Calculated properties

When wurtzite SiGe(11-20) surface (9.9 Å layer with hydrogen surface passivation) is calculated with DFT-PBEsol (remark: doubtful: it includes the strain energy of another functional's geometry), the E<sub>surf</sub> with the bulk solid and H<sub>2</sub> molecules as reference states is 0.248 J/m2. When zinc blende silicon carbide(110) surface (9.3 Å layer with hydrogen surface passivation) is calculated with PET-MAD-S 1.6 (machine-learned potential), the E<sub>surf</sub> with the bulk solid and H<sub>2</sub> molecules as reference states is 0.072 J/m2. We ran PET-MAD-S 1.6+D3(BJ) (machine-learned potential) on 4H-germanium(0001) surface (19.7 Å layer with hydrogen surface passivation) and found that its E<sub>surf</sub> with the bulk solid and H<sub>2</sub> molecules as reference states is 0.451 J/m2. We ran DFT (LDA) on diamond cubic silicon(110) surface (Fd-3m, No. 227) (7.7 Å layer with hydrogen surface passivation) and found that its E<sub>surf</sub> with the bulk solid and H<sub>2</sub> molecules as reference states is 0.112 J/m2.